Calculated properties

[TPSS] triclinic AlIn5WO12 (space group P1) (remark: doubtful: it includes the strain energy of another functional's geometry): E_form = -1.88 eV/atom
[MACE-MPA-0 (machine-learned potential)] Mo4ReS10 (space group Cm) (remark: doubtful: it includes the strain energy of another functional's geometry): E_form = -0.74 eV/atom
[rev-vdW-DF2] α-PbO (space group P4/nmm): E_form = -1.24 eV/atom [experiment: formation enthalpy = -51.72 kcal/mol (red, 298 K)]
[DFT (PBE)] tetragonal ordered Cd0.2Hg0.8Te (space group I-4m2): E_form = -0.22 eV/atom
[MACE-MPA-0 (machine-learned potential)] orthorhombic PdCo3Si8 (space group Cmmm): E_form = -0.41 eV/atom
[MACE-MPA-0 (machine-learned potential)] 3R-NbS2 (space group R3m) (remark: doubtful: it includes the strain energy of another functional's geometry): E_form = -1.00 eV/atom [experiment: NbS2 (phase not stated): formation enthalpy = -356 kJ/mol, or -1.23 eV/atom (298.15 K)]
[MACE-MPA-0 (machine-learned potential)] monoclinic AgAuNi4Sn4 (space group Pm): E_form = -0.17 eV/atom
[DFT (PBE)] α-cristobalite GeO2 (space group P4_12_12): E_form = -1.60 eV/atom [experiment: GeO2 (phase not stated): formation enthalpy = -536.8 kJ/mol (298 K)]